DFT results

Calculations on Ta2Sn2S7Se in P3m1, #156 with DFT (LDA) yield a density of states within about 0.4 eV of the Fermi level of 0.317 states/eV per atom.

With DFT-r2SCAN, we obtain for MgHg3RhNi in C2/m, #12 a density of states within about 0.4 eV of the Fermi level of 0.405 states/eV per atom, a shear modulus (Hill average) of 41.10 GPa, a Young's modulus (Hill average) of 107.5 GPa, a highest zone-centre vibration of the computed cell of 299.0 cm⁻¹, an energy of mixing from Mg4RhNi and Hg4RhNi in the I422 structure of -40.33 meV/atom and a Poisson's ratio (Hill average) of 0.307.

Calculations on CuAu-type InCuS2 (in the YCuS2 lattice) with optB88-vdW yield a density of states within about 0.4 eV of the Fermi level of 0.498 states/eV per atom.

Calculations on La3SbBiAs in C2/c with optB88-vdW yield a density of states within about 0.4 eV of the Fermi level of 0.188 states/eV per atom.